Simulation summary

* Li2MgCoN2 (R3m): DFT (LDA) (remark: not the ground state) magnetic moment 0.3 μB/atom